{"formula": "Ti2VO5", "sg": "C2/c", "xc": "hybrid DFT (HSE06)", "computed Eg^dir [eV]": 1.39, "volumetric mass density [g/cm^3]": 4.44, "ΔE vs. competing phases [meV/atom]": 18}
{"formula": "brannerite-type MgV2O6", "sg": "C2/m", "xc": "hybrid DFT (HSE06)", "computed Eg^dir [eV]": 4.07}
{"formula": "lutetium pyrogermanate (Lu2Ge2O7)", "sg": "C2/m, #12", "xc": "hybrid DFT (HSE06)", "computed Eg^dir [eV]": 5.75, "computed band-gap energy (incl. SOC) [eV]": 5.74}
{"formula": "K4Hf5O12", "sg": "P-3m1, #164", "xc": "hybrid DFT (HSE06)", "computed Eg^dir [eV]": 4.72, "computed band-gap energy (incl. SOC) [eV]": 4.72}